- post-reaction adduct of Pt(acetylacetonate)2 + SiH2I2 → Pt(acetylacetonate)I + SiH2IOC(CH3)(CHC(CH3)(O)) in the gas phase, singlet; acac: acetylacetonate: ωB97X-D3(BJ) Pt-H MBO (additional reactant–reactant bond) 0.56, Hirshfeld charge of the first reactant fragment 0.08 e